BEEF-vdW on rescaled rev-vdW-DF2 geometries predicts that one substitutional germanium atom on the titanium sublattice 0.6 Å beneath the Si/Ti-terminated (131) facet of TiSi₂ in the C54 structure (unit cell with a < b < c, Ge leaves the site during geometry optimization) (remark: the same calculation in rev-vdW-DF2 missed its lab check on pure metals) has an E_f(Ge_Ti) with respect to solid Ge and Ti of 2.61 eV and a segregation energy E_seg with respect to the same type of site at a depth of 4.6 Å (negative if this site is favoured) of -1.45 eV.